Simulation summary

r2SCAN+rVV10 gives Cd2SnSe4 (Imma) a shear modulus of 17 GPa and a Young's modulus of 46 GPa.

DFT (r2SCAN) gives NaScS2 (R-3m) a shear modulus of 39 GPa and a Young's modulus of 95 GPa.

r2SCAN+rVV10 predicts that Mg$_2$Sn$_2$As$_3$P (C2) has a shear modulus of 26 GPa and a Young's modulus of 67 GPa.

DFT (r2SCAN) predicts that ordered Zr$_{0.25}$Ti$_{0.75}$ (P6$_3$/mmc) has a shear modulus of 46 GPa and a Young's modulus of 120 GPa.

DFT (r2SCAN) gives Zr3TiCu2 (P4mm) a shear modulus of 49 GPa and a Young's modulus of 129 GPa.

DFT (r2SCAN) gives Hg2BeTe3 (Imm2) a shear modulus of 19 GPa and a Young's modulus of 51 GPa.

DFT (r2SCAN) predicts that Dy$_4$NiHg (F-43m) has a shear modulus of 28 GPa and a Young's modulus of 74 GPa.

DFT (r2SCAN) predicts that Ba$_3$AlS$_4$Cl (Pnma) has a shear modulus of 22 GPa and a Young's modulus of 55 GPa.

r2SCAN+rVV10 gives hexagonal K$_3$Sb a shear modulus of 8 GPa and a Young's modulus of 20 GPa.

DFT (r2SCAN) predicts that Hf2GaN (P63/mmc) has a shear modulus of 111.8 GPa and a Young's modulus of 276 GPa.

r2SCAN+rVV10 predicts that Na$_2$BaS$_2$ (P-3m1) has a shear modulus of 22 GPa and a Young's modulus of 56 GPa.

DFT (r2SCAN) predicts that FeGaAl (P4/nmm) has a shear modulus of 96 GPa and a Young's modulus of 229 GPa.

DFT (r2SCAN) gives B2 AuZn a shear modulus of 23 GPa and a Young's modulus of 64 GPa.

DFT (r2SCAN) predicts that Ba$_3$Ni$_7$B$_2$ (R-3m) has a shear modulus of 27 GPa and a Young's modulus of 73 GPa.

DFT (r2SCAN) gives stannite-type Ag$_2$ZnSnS$_4$ a shear modulus of 18 GPa and a Young's modulus of 49 GPa.

r2SCAN+rVV10 predicts that AgCd$_2$AlS$_4$ (Pmn2$_1$) has a shear modulus of 18 GPa and a Young's modulus of 48 GPa.

DFT (r2SCAN) gives MgCu4Sn-type GdMgNi$_4$ a shear modulus of 61 GPa and a Young's modulus of 159 GPa.

DFT (r2SCAN) predicts that Ca$_2$RuH$_4$ (Cmcm) has a shear modulus of 34 GPa and a Young's modulus of 84 GPa.

r2SCAN+rVV10 gives B$_{10}$F$_{12}$ (I4$_1$/a) a shear modulus of 12 GPa and a Young's modulus of 29 GPa.

DFT (r2SCAN) gives ordered TiIn$_{0.8}$Ga$_{0.2}$ (P4/mmm) a shear modulus of 62 GPa and a Young's modulus of 153 GPa.

DFT (PBEsol) predicts that YPtSb (F-43m) has a shear modulus of 53 GPa and a Young's modulus of 137 GPa.

DFT (r2SCAN) gives MoSi2-type FeAl2 (I4/mmm) a shear modulus of 120 GPa and a Young's modulus of 274 GPa.

DFT (r2SCAN) predicts that chalcopyrite CdSnP2 (I-42d) has a shear modulus of 32 GPa and a Young's modulus of 81 GPa.

DFT (r2SCAN) predicts that TiOF$_2$ (P4/mmm) has a shear modulus of 76 GPa and a Young's modulus of 194 GPa.